First-principles data

## FeTe$_{2}$, (010) slab, ca. 9 Å thick, outermost tellurium exchanged for sulfur
DFT-LDA results
net magnetization: 0.00 Bohr magnetons per atom